First-principles data

compound, space group, system, method, remark, lattice thermal conductivity κ_L at 200 K [W/(m K)], lattice thermal conductivity κ_L at 400 K [W/(m K)], lattice thermal conductivity κ_L at 600 K [W/(m K)]
4H-CSi, #186, "carbon-site titanium, 4H phase, 1×10²⁰ cm⁻³ of off-center Ti_C(h) in the +2 charge state, akin to a vacancy-interstitial complex, without electron-phonon scattering, orientationally averaged", PBEsol (partly with r2SCAN force constants) + T-matrix and Boltzmann transport, "the same calculation in r2SCAN missed its lab check on dopants that give free carriers; the defect's scattering is probably a little low; from a small supercell, whose images affect the defect strongly", 241, 106, 74.2